Simulation summary

| Compound | Space group | measured | Functional | Remark | Result |
|---|---|---|---|---|---|
| γ-CuI | - | C11 45.1 GPa (sphalerite), C12 30.7 GPa (sphalerite), C44 18.2 GPa (sphalerite) | GFN1-xTB (tight binding) | - | VRH shear modulus G 17.00 GPa; aggregate Young's modulus Y (VRH) 46.10 GPa; elastic tensor component C11 66.58 GPa; elastic tensor component C12 46.51 GPa; elastic tensor component C44 24.20 GPa |
| tetragonal Na6SbPS8 | P-4, tetragonal | - | MACE-MPA-0 (machine-learned potential) | - | VRH shear modulus G 4.77 GPa; aggregate Young's modulus Y (VRH) 13.34 GPa; frequency of the highest optical mode at Γ in the computed cell 496.0 cm^-1; excess enthalpy over a mechanical mixture of P-421c Na3PS4 and P-421c Na3SbS4 -0.602 meV per atom; Hill-averaged Poisson ratio 0.399; polycrystalline longitudinal elastic wave velocity vl 3.400 km s⁻¹ |
| zincblende SiGe | - | - | SevenNet-l3i5 (machine-learned potential) | - | VRH shear modulus G 39.84 GPa; aggregate Young's modulus Y (VRH) 102.3 GPa; mixing enthalpy (reference states: Si and Ge, both in space group Fd-3m) 23.45 meV per atom; Hill-averaged Poisson ratio 0.284; polycrystalline longitudinal elastic wave velocity vl 5.881 km s⁻¹; transverse acoustic velocity vT in polycrystalline form 3.228 km s⁻¹ |
| monoclinic Sn3Si2GeO12 | P2, monoclinic | - | rigid-ion Morse (force field) | - | VRH shear modulus G 10.60 GPa; aggregate Young's modulus Y (VRH) 26.76 GPa; frequency of the highest optical mode at Γ in the computed cell 1016 cm^-1; Hill-averaged Poisson ratio 0.263; polycrystalline longitudinal elastic wave velocity vl 3.015 km s⁻¹; transverse acoustic velocity vT in polycrystalline form 1.711 km s⁻¹ |
| tetragonal MnTiBa2O6 | P4/mmm, tetragonal | - | MACE-MPA-0 (machine-learned potential) | not the ground state | VRH shear modulus G 93.74 GPa; aggregate Young's modulus Y (VRH) 232.6 GPa; elastic tensor component C11 283.0 GPa; elastic tensor component C12 64.74 GPa; elastic tensor component C13 100.7 GPa; elastic tensor component C33 248.2 GPa |
| tetragonal TaKRb2O8 | I-42m, tetragonal | - | PBEsol | - | VRH shear modulus G 13.48 GPa; aggregate Young's modulus Y (VRH) 35.52 GPa; elastic tensor component C11 78.36 GPa; elastic tensor component C12 20.18 GPa; elastic tensor component C13 17.00 GPa; elastic tensor component C33 41.05 GPa |
| ilmenite SnZnO3 | - | - | rigid-ion Morse (force field) | - | VRH shear modulus G 58.55 GPa; aggregate Young's modulus Y (VRH) 155.3 GPa; elastic tensor component C11 289.8 GPa; elastic tensor component C12 114.2 GPa; elastic tensor component C13 78.78 GPa; elastic tensor component C33 232.1 GPa |
| rhombohedral MgSiO3 | R32, rhombohedral | MgSiO3 (bridgmanite, Pnma): shear modulus 184.2 GPa; MgSiO3 (phase not stated): Young's modulus 90 GPa (ceramic) | MACE-MPA-0 (machine-learned potential) | - | VRH shear modulus G 117.1 GPa; aggregate Young's modulus Y (VRH) 295.1 GPa; elastic tensor component C11 355.7 GPa; elastic tensor component C12 151.6 GPa; elastic tensor component C13 101.7 GPa; elastic tensor component C33 426.0 GPa |
| orthorhombic NbHfC2 | Pmmn, orthorhombic | - | SevenNet-l3i5 (machine-learned potential) | - | VRH shear modulus G 166.6 GPa; aggregate Young's modulus Y (VRH) 413.1 GPa |
| Hg2ZnS2Se | P3m1 | - | Stillinger-Weber (force field) | - | VRH shear modulus G 25.69 GPa; aggregate Young's modulus Y (VRH) 68.63 GPa; elastic tensor component C11 105.5 GPa; elastic tensor component C12 52.97 GPa; elastic tensor component C13 48.98 GPa; elastic tensor component C33 113.7 GPa |
| Sn3PbSeS3 | P4/mmm | - | PET-MAD-S 1.6 (machine-learned potential) | - | VRH shear modulus G 27.69 GPa; aggregate Young's modulus Y (VRH) 70.85 GPa; frequency of the highest optical mode at Γ in the computed cell 120.6 cm^-1; Hill-averaged Poisson ratio 0.280; polycrystalline longitudinal elastic wave velocity vl 3.917 km s⁻¹; transverse acoustic velocity vT in polycrystalline form 2.167 km s⁻¹ |
| InSc2AlO6 | R3 | - | MACE-MPA-0 (machine-learned potential) | - | VRH shear modulus G 84.20 GPa; aggregate Young's modulus Y (VRH) 216.5 GPa; elastic tensor component C11 308.4 GPa; elastic tensor component C12 132.5 GPa; elastic tensor component C13 98.69 GPa; elastic tensor component C33 252.6 GPa |
| rhombohedral CdGeCl6 | R3, rhombohedral | - | SevenNet-l3i5+D3(BJ) (machine-learned potential) | - | VRH shear modulus G 6.81 GPa; aggregate Young's modulus Y (VRH) 17.55 GPa; elastic tensor component C11 36.35 GPa; elastic tensor component C12 19.01 GPa; elastic tensor component C13 3.57 GPa; elastic tensor component C33 16.50 GPa |
| rhombohedral Cd5SSe2Te2 | R3m, rhombohedral | - | PET-MAD-S 1.6 (machine-learned potential) | - | VRH shear modulus G 15.31 GPa; aggregate Young's modulus Y (VRH) 41.18 GPa; elastic tensor component C11 68.77 GPa; elastic tensor component C12 33.27 GPa; elastic tensor component C13 30.24 GPa; elastic tensor component C33 74.32 GPa |
| fcc Ag | - | shear modulus 30.3 GPa (fcc), Young's modulus 78 GPa (approximate), C11 122.2 GPa (fcc, single crystal, 298 K, adiabatic), C12 97.3 GPa, C44 46.1 GPa (A1, single crystal, 298 K, adiabatic) | PET-OMat-S (machine-learned potential) | - | VRH shear modulus G 21.85 GPa; aggregate Young's modulus Y (VRH) 60.52 GPa; elastic tensor component C11 102.5 GPa; elastic tensor component C12 79.89 GPa; elastic tensor component C44 33.95 GPa |
| monoclinic SiGeS2Se2 | P21/m, monoclinic | - | PBE+D3(BJ) | - | VRH shear modulus G 24.71 GPa; aggregate Young's modulus Y (VRH) 61.72 GPa; frequency of the highest optical mode at Γ in the computed cell 451.2 cm^-1; Hill-averaged Poisson ratio 0.249 |
| rhombohedral GeSb2Se2Te2 | R-3m, rhombohedral | - | SevenNet-l3i5 (machine-learned potential) | - | VRH shear modulus G 12.29 GPa; aggregate Young's modulus Y (VRH) 34.01 GPa; elastic tensor component C11 66.72 GPa; elastic tensor component C12 37.75 GPa; elastic tensor component C13 42.39 GPa; elastic tensor component C33 61.28 GPa |
| In2TeSe | R3m | - | MACE-MPA-0+D3(BJ) (machine-learned potential) | - | VRH shear modulus G 11.76 GPa; aggregate Young's modulus Y (VRH) 30.45 GPa; elastic tensor component C11 51.26 GPa; elastic tensor component C12 18.42 GPa; elastic tensor component C13 12.08 GPa; elastic tensor component C33 38.25 GPa |
| Cd4HgSe5 | Imm2 | - | PET-OMat-S+D3(BJ) (machine-learned potential) | - | VRH shear modulus G 13.64 GPa; aggregate Young's modulus Y (VRH) 37.45 GPa; frequency of the highest optical mode at Γ in the computed cell 191.7 cm^-1; Hill-averaged Poisson ratio 0.373; polycrystalline longitudinal elastic wave velocity vl 3.349 km s⁻¹; transverse acoustic velocity vT in polycrystalline form 1.506 km s⁻¹ |
| Ag2AlGaTe4 | I-4 | - | WC | - | VRH shear modulus G 15.49 GPa; aggregate Young's modulus Y (VRH) 42.29 GPa; frequency of the highest optical mode at Γ in the computed cell 306.0 cm^-1; excess enthalpy over a mechanical mixture of I-42d AgGaTe2 and I-42d AgAlTe2 1.305 meV per atom; Hill-averaged Poisson ratio 0.365; polycrystalline longitudinal elastic wave velocity vl 3.589 km s⁻¹ |
| orthorhombic GaAlTa3Sc3N2 | Amm2, orthorhombic | - | PET-OMAD-S (machine-learned potential) | - | VRH shear modulus G 72.21 GPa; aggregate Young's modulus Y (VRH) 184.7 GPa; frequency of the highest optical mode at Γ in the computed cell 559.7 cm^-1; excess enthalpy over a mechanical mixture of Amm2 Sc3Ta3Al2N2 and Amm2 Sc3Ta3Ga2N2 15.51 meV per atom; Hill-averaged Poisson ratio 0.279; polycrystalline longitudinal elastic wave velocity vl 5.190 km s⁻¹ |
| BaSrZrTiO6 | I-4 | - | r²SCAN | - | VRH shear modulus G 98.58 GPa; aggregate Young's modulus Y (VRH) 247.7 GPa; frequency of the highest optical mode at Γ in the computed cell 805.7 cm^-1; Hill-averaged Poisson ratio 0.256; polycrystalline longitudinal elastic wave velocity vl 7.256 km s⁻¹; transverse acoustic velocity vT in polycrystalline form 4.154 km s⁻¹ |
| TaW3 | R-3m | - | PET-OMAD-S (machine-learned potential) | - | VRH shear modulus G 98.95 GPa; aggregate Young's modulus Y (VRH) 263.9 GPa; elastic tensor component C11 398.9 GPa; elastic tensor component C12 199.2 GPa; elastic tensor component C13 197.0 GPa; elastic tensor component C33 394.2 GPa |
| trigonal CaSbAsO6 | P312, trigonal | - | MACE-MPA-0+D3(BJ) (machine-learned potential) | - | VRH shear modulus G 61.94 GPa; aggregate Young's modulus Y (VRH) 158.4 GPa; frequency of the highest optical mode at Γ in the computed cell 681.3 cm^-1; excess enthalpy over a mechanical mixture of P-31m CaSb2O6 and P-31m CaAs2O6 15.30 meV per atom; Hill-averaged Poisson ratio 0.279; polycrystalline longitudinal elastic wave velocity vl 6.436 km s⁻¹ |